Calculated properties

| Crystal | Symmetry | Case | Functional | Density of states within about 0.2 eV of the Fermi level [states/eV per atom] | Spin polarisation near the Fermi level [%] | Largest spin moment on one atom [μB] |
|---|---|---|---|---|---|---|
| NdTe3 | Cmcm, No. 63 | - | r²SCAN+D3(BJ) | 0.262 | 25.37 | 2.783 |
| FeCoNi2 | P-3m1 | (10-10) surface, 8.5 Å film | LDA | 1.144 | -69.57 | 2.725 |